First-principles data

Rb3KIn4P4H4 (No. 160) was studied in r²SCAN, where its theoretical band gap equals 1.79 eV.